Calculated properties

| Compound | Symmetry | Case | Theory | Remark | Result |
|---|---|---|---|---|---|
| rhombohedral Bi2Se3 | - | Bi-site K, with the pure elements as reservoirs | hybrid DFT (HSE06) | not checked against measurements | defect formation enthalpy with the Fermi energy at midgap -0.43 eV; lowest-formation-energy charge state at midgap -2 e; E_form at the VBM (q = 0) -0.04 eV; E_form at the VBM (q = -2) 0.41 eV |
| zinc-blende ZnS | F-43m | W on Zn's site, with the pure elements as reservoirs | r2SCAN with HSE06 band edges | not checked against measurements | defect formation enthalpy with the Fermi energy at midgap 4.04 eV; lowest-formation-energy charge state at midgap 1 e |
| tellurantimony (Sb2Te3) | - | Sb-site Be, with the pure elements as reservoirs | rev-vdW-DF2 with HSE06 band edges | an unsure finite-size correction; not checked against measurements | defect formation enthalpy with the Fermi energy at midgap 0.13 eV; lowest-formation-energy charge state at midgap -1 e |
| rhombohedral BaTiO3 | No. 160 | interstitial Si atom, with the pure elements as reservoirs | hybrid DFT (HSE06) | a lower state may be missing; not checked against measurements | defect formation enthalpy with the Fermi energy at midgap -0.35 eV; lowest-formation-energy charge state at midgap 4 e; E_form at the VBM (q = +4) -8.67 eV; E_form at the VBM (q = +2) -2.64 eV |
| MgZn7Se8 | No. 216 | Mg-site As, an ordered alloy, with the pure elements as reservoirs | hybrid DFT (HSE06) | not checked against measurements | defect formation enthalpy with the Fermi energy at midgap 4.04 eV; lowest-formation-energy charge state at midgap 1 e; E_form at the VBM (q = +2) 2.46 eV; E_form at the VBM (q = +1) 2.79 eV; E_form at the VBM (q = 0) 4.67 eV; E_form at the VBM (q = -1) 6.95 eV |
| luzonite-type Ga3AlAs4 | - | interstitial P atom, an ordered alloy, with the pure elements as reservoirs | r2SCAN with HSE06 band edges + a polaron self-interaction correction | a lower state may be missing; not checked against measurements | defect formation enthalpy with the Fermi energy at midgap 3.30 eV; lowest-formation-energy charge state at midgap 0.00 e |
| zinc-blende GaSb | F-43m | interstitial Mn, with the pure elements as reservoirs | r2SCAN+rVV10 with HSE06 band edges | an unsure finite-size correction; a lower state may be missing; not checked against measurements | defect formation enthalpy with the Fermi energy at midgap 1.63 eV; lowest-formation-energy charge state at midgap 2 e |
| Aurivillius-phase SrBi2Ta2O9 | No. 36 | O-site C, on the 8b site with 1 Ta neighbours at a mean 1.89 Å, with the pure elements as reservoirs | hybrid DFT (HSE06) | an unsure finite-size correction; a lower state may be missing; not checked against measurements | defect formation enthalpy with the Fermi energy at midgap -1.06 eV; lowest-formation-energy charge state at midgap 6 e; E_form at the VBM (q = +6) -12.33 eV |
| HfZrO4 | No. 65 | Zr-site Cu, with the pure elements as reservoirs | rev-vdW-DF2 with HSE06 band edges | not checked against measurements | defect formation enthalpy with the Fermi energy at midgap 9.09 eV; lowest-formation-energy charge state at midgap -2 e |
| Ga3AlP4 | No. 215 | Ga-site Pb, an ordered alloy, with the pure elements as reservoirs | hybrid DFT (HSE06) | not checked against measurements | defect formation enthalpy with the Fermi energy at midgap 2.21 eV; lowest-formation-energy charge state at midgap 1 e; E_form at the VBM (q = +1) 1.06 eV; E_form at the VBM (q = 0) 2.76 eV; E_form at the VBM (q = -1) 4.80 eV |
| Si2CN4 | Aea2 | interstitial Mo, with the pure elements as reservoirs | rev-vdW-DF2 with HSE06 band edges | a lower state may be missing; not checked against measurements | defect formation enthalpy with the Fermi energy at midgap 2.46 eV; lowest-formation-energy charge state at midgap 0.00 e |
| Ge4SeS3 | No. 2 | Ge-site Zr, an ordered alloy, on the 2i site with 2 S + 1 Se neighbours at a mean 2.48 Å, with the pure elements as reservoirs | rev-vdW-DF2 with HSE06 band edges | not checked against measurements | defect formation enthalpy with the Fermi energy at midgap -1.31 eV; lowest-formation-energy charge state at midgap 1 e |